First-principles data

Formula	Symmetry	Method	Cell volume per atom [Å³ per atom]
BaCaAu2Ge2	P-3m1	r²SCAN	24.2
YbSr2I6	P-31m	r²SCAN+rVV10	43.5
YSc3(BO3)4	R32	r²SCAN	10.8
Sc4ZrGa5	P4/mmm	r²SCAN	18.6
C9H13N5S2	P-1	r²SCAN+rVV10	9.4
AgAu2Sb	Pmc21	r²SCAN	20.0
Nb3In2Cl9	C2/m	r²SCAN	26.2
NiYF5	C2/c	r²SCAN+U	14.3
Zn6CuFe	P4/mmm	r²SCAN	13.1
MgSc3N	P2/m	r²SCAN	19.1
Rh3SeI7	P3m1	r²SCAN+rVV10	29.6
V4Re	R-3m	r²SCAN	13.4
NbV7Mo4	P-1	r²SCAN	14.4
SrCu2BS4	I-42m	r²SCAN	17.5
Cu5AgCl12	P-1	r²SCAN+rVV10	21.3
Y2La3	R-3m	r²SCAN	36.3
Hf4Cu2S	C2/m	r²SCAN	18.1
GaIrFe	P-62m	r²SCAN	14.0
C10H15N5O6PbS2	P-1	r²SCAN+rVV10	10.1
ZrPu3Rb4S8	R-3m	r²SCAN+rVV10	27.2
PuMn2Na3O6	C2/m	r²SCAN+U	12.3
TaMn8Ru3	P3m1	r²SCAN	13.2
CrFrF6	C2/m	r²SCAN+U	18.3
AuSc6As2Se3	C2/m	r²SCAN	20.7